{"formula": "Sr2MgAsP", "sg": "Cmc2_1, no. 36", "xc": "r²SCAN+rVV10", "ΔE(VB1–VB2) [eV]": 0.04}
{"formula": "LaPt2In3", "sg": "P6/mmm, no. 191", "xc": "DFT (r2SCAN)", "In 5s electron count per atom (filled states)": 1.0, "In 5s-band center vs. EF (occupied states) [eV]": -6.40, "In 5p electron count per atom (filled states)": 2.2, "In 5p-band center vs. EF (occupied states) [eV]": -3.44}
{"formula": "Ti3PtN", "sg": "Imma", "xc": "DFT (r2SCAN)", "E_f [eV per atom]": -1.36}
{"formula": "ScInSeS", "sg": "R3m, no. 160", "xc": "DFT (r2SCAN)", "shear modulus G [GPa]": 20.0, "elastic modulus (E) [GPa]": 49.4, "Poisson's ratio": 0.24, "density ρ [g/cm^3]": 4.60, "bulk modulus [GPa]": 30.3, "A^U": 1.1}
{"formula": "Ca2GaBiP", "sg": "P2_1/m, no. 11", "xc": "r²SCAN+rVV10", "remark": "elastically unstable", "second-order elastic constant C44 [GPa]": 5.2, "second-order elastic constant C55 [GPa]": 12.1, "second-order elastic constant C66 [GPa]": 16.4, "second-order elastic constant C15 [GPa]": 0.3, "second-order elastic constant C25 [GPa]": 3.7, "second-order elastic constant C35 [GPa]": -2.3}
{"formula": "PdP4F12", "sg": "I-43m, no. 217", "xc": "r²SCAN+rVV10", "average partial charge on palladium by Bader partitioning [e]": -0.22, "average partial charge on phosphorus by Bader partitioning [e]": 2.51, "average partial charge on fluorine by Bader partitioning [e]": -0.82}
{"formula": "Ba3Pa2As2O5", "sg": "I4/mmm, no. 139", "xc": "DFT (r2SCAN)", "average volume per atom [Å³/atom]": 22.7}
{"formula": "CaFeZrNbO7", "sg": "C2/c, no. 15", "xc": "r²SCAN+U", "valence-band separation Ev1 − Ev2 within the VBM spin channel [eV]": 0.03}
{"formula": "K3Ac2BiSe6", "sg": "C2/m, no. 12", "xc": "hybrid DFT (HSE06)", "computed bandgap energy [eV]": 3.54}
{"formula": "Sc3Rh2In4", "sg": "P-6, no. 174", "xc": "DFT (r2SCAN)", "Sc 3d electron count per atom (filled states)": 1.8, "Sc 3d-band center vs. EF (occupied states) [eV]": -1.88, "Rh 4d electron count per atom (filled states)": 8.4, "Rh 4d-band center vs. EF (occupied states) [eV]": -2.44, "In 5s electron count per atom (filled states)": 1.1, "In 5s-band center vs. EF (occupied states) [eV]": -6.03}
{"formula": "Sr3Pd7Ga2", "sg": "R-3m", "xc": "DFT (r2SCAN)", "hyperbolic window width [eV]": 0.00, "avg. Im ε_inter for λ from 800 to 2500 nm": 36}
{"formula": "KAuNpTe3", "sg": "Cmcm, no. 63", "xc": "r²SCAN+rVV10", "valence-band separation Ev1 − Ev2 within the VBM spin channel [eV]": 0.06}
{"formula": "Dy9Sb5O5", "sg": "P4/n, no. 85", "xc": "DFT (r2SCAN)", "E_f [eV per atom]": -2.47}
{"formula": "CsRb2GeF7", "sg": "P4/mbm, no. 127", "xc": "r²SCAN+SOC", "valence-band spin-splitting energy [meV]": 0.00, "linear spin-splitting coefficient for holes [eV Å]": 0.00, "conduction-band spin splitting Δc [meV]": 0.00, "conduction-band spin-splitting coefficient α [eV Å]": 0.00}
{"formula": "Ti2MnPtSb2", "sg": "R3m", "xc": "DFT (r2SCAN)", "m(Mn) [Bohr magnetons]": 2.47}
{"formula": "Na2PbMgF6", "sg": "R3, no. 146", "xc": "r²SCAN+SOC", "valence-band spin-splitting energy [meV]": 2, "conduction-band spin splitting Δc [meV]": 21, "conduction-band spin-splitting coefficient α [eV Å]": 0.22}
{"formula": "C9H10NO9Tb", "sg": "P-1", "xc": "r²SCAN+rVV10", "E_f [eV per atom]": -0.98}
{"formula": "SrPdO2", "sg": "Cmcm, no. 63", "xc": "r²SCAN+SOC", "valence-band spin-splitting energy [meV]": 0.00, "linear spin-splitting coefficient for holes [eV Å]": 0.00, "conduction-band spin splitting Δc [meV]": 0.00, "conduction-band spin-splitting coefficient α [eV Å]": 0.00}
{"formula": "Ca4AgZn", "sg": "P4/mmm", "xc": "DFT (r2SCAN)", "average Bader volume per Ca atom [Å^3]": 19.9, "average Bader volume per Ag atom [Å^3]": 51.1, "average Bader volume per Zn atom [Å^3]": 52.2}
{"formula": "Sc5IrAu4", "sg": "P4/mmm, no. 123", "xc": "DFT (r2SCAN)", "second-order elastic constant C11 [GPa]": 151, "second-order elastic constant C12 [GPa]": 118, "second-order elastic constant C13 [GPa]": 108, "second-order elastic constant C33 [GPa]": 166, "second-order elastic constant C44 [GPa]": 58.1, "second-order elastic constant C66 [GPa]": 52.7}
{"formula": "Fe2NiRh9", "sg": "P4/mmm, no. 123", "xc": "DFT (r2SCAN)", "Fermi-level density of states [per eV per atom]": 0.96}
{"formula": "Ni3Rh2Ir2", "sg": "C2/m, no. 12", "xc": "DFT (r2SCAN)", "nearest-neighbour bond length d(Ni–Ir) [Å]": 2.57, "nearest-neighbour bond length d(Ni–Rh) [Å]": 2.59}
{"formula": "LiYb2Cl5", "sg": "C2/c", "xc": "DFT (r2SCAN)", "bulk modulus B [GPa]": 40}
{"formula": "Sr2CuRhO6", "sg": "I4/m, no. 87", "xc": "DFT (r2SCAN)", "Cu 3d electron count per atom (filled states)": 9.1, "Cu 3d-band center vs. EF (occupied states) [eV]": -3.08, "Rh 4d electron count per atom (filled states)": 6.6, "Rh 4d-band center vs. EF (occupied states) [eV]": -4.87, "O 2p electron count per atom (filled states)": 5.0, "O 2p-band center vs. EF (occupied states) [eV]": -2.86}